First-principles data

According to DFT-r2SCAN, interstitial C segregated to the Al$_{3}$Sc(111)/WC-structured TaN(0001) interface with N termination of the TaN (most stable site, solute coverage 1 atom per 0.87 nm², 1:4 coincidence cell, 0° rotation, TaN strained -1.6% and -1.6%) (remark: an idealized interface, with no sites tried inside the TaN) has a solute-to-nearest-Al distance for the C solute of 2.02 Å, a solute-to-nearest-Sc distance for the C solute of 2.14 Å, a solute-to-nearest-N distance for the C solute of 2.59 Å, a Bader charge of the C solute of -3.22 e and a Voronoi volume V$_{V}$ of solute C of 9.0 Å3.
According to DFT-r2SCAN, carbon interstitial solute in the (112)[1-10] symmetric tilt grain boundary of the θ-CuAl$_{2}$ phase (solute at its minimum-energy site, area per solute 0.83 nm²) has a solute-to-nearest-Al distance for the C solute of 1.95 Å, a Bader charge of the C solute of -3.18 e and a Voronoi volume V$_{V}$ of solute C of 10.3 Å3.